{"compound": "triclinic K2SnSe3", "space_group": "P-1", "system": "V_K^{0} center (6-fold site), 36-atom cell", "method": "PBEsol", "remark": "doubtful: the moment doesn't fit the electron count, so bands are partly filled on this k-mesh", "net spin magnetic moment per cell [μ_B]": 0.751, "max. atomic spin moment m_s [μ_B]": 0.118}
{"compound": "trigonal Sr3Ag2Zn2P4", "space_group": "P-3m1", "system": "As_P center (3-fold site), 1 in 12", "method": "PBEsol", "energy of substitution [eV]": 0.1}
{"compound": "tetragonal Y2BiO2", "space_group": "I4/mmm", "system": "Hf_Bi center, 1 in 5", "method": "r2SCAN", "energy of substitution [eV]": 2.8}
{"compound": "monoclinic InGaAlP3", "space_group": "Pm", "system": "V_In^{0} center (site 1 of 2), 24-atom cell, from the pure elements", "method": "r2SCAN+SOC", "formation energy E_f [eV]": 4.4}
{"compound": "orthorhombic Sc5Ge2Te2", "space_group": "Cmce", "system": "Sc_Ge^{0} center, 36-atom cell, from the pure elements", "method": "PET-OMat-S (machine-learned potential)", "formation energy E_f [eV]": 3.6}
{"compound": "rhombohedral PbCd5Se6", "space_group": "R3", "system": "As_Se center (site 2 of 4), 1 in 24", "method": "PBEsol", "energy of substitution [eV]": 1.6}
{"compound": "K4PbF6", "space_group": "R-3c", "system": "neutral K vacancy (8-fold site), 44-atom cell", "method": "PBEsol", "net spin magnetic moment per cell [μ_B]": 1}
{"compound": "KEuPdO3", "space_group": "C2/m", "method": "HSE06", "max. atomic spin moment m_s [μ_B]": 5.976}
{"compound": "rhombohedral SnSi3CGe3", "space_group": "R3m", "system": "Ga_Sn center, 1 in 4", "method": "MS1", "near-Fermi-level density of states (DOS, window half-width ≈ 0.4 eV) [states/eV per atom]": 0.114}
{"compound": "BaNiO3", "space_group": "P63mc", "system": "Ru substituting for Ni, 1 in 6", "method": "DD-r2SCANH", "calculated HOMO-LUMO gap [eV]": 1.317, "net spin magnetic moment per cell [μ_B]": 2, "max. atomic spin moment m_s [μ_B]": 1.463}
{"compound": "orthorhombic Nb3MoRu", "space_group": "Cmcm", "system": "(001) slab, 9.0 Å film", "method": "vdW-DF-cx", "near-Fermi-level density of states (DOS, window half-width ≈ 0.2 eV) [states/eV per atom]": 0.812}
{"compound": "triclinic WSTe", "space_group": "P1", "system": "As_Te center (site 1 of 4), 1 in 8", "method": "r2SCAN+rVV10", "energy of substitution [eV]": 0.4}